{"compound": "Zr2BiSb", "space_group": "R3m", "system": "-0.75% uniaxial strain along [0001]", "method": "DFT (r2SCAN)", "remark": "without LO-TO splitting", "top optical phonon [cm⁻¹]": 214}
{"compound": "Sr₂ZnO₃", "space_group": "Pnma", "method": "hybrid DFT (HSE06)", "remark": "without LO-TO splitting", "top optical phonon [cm⁻¹]": 533}